First-principles data

r2SCAN gives CsAgCrO3 (space group C2/c) a net moment of 0.0 μB/atom.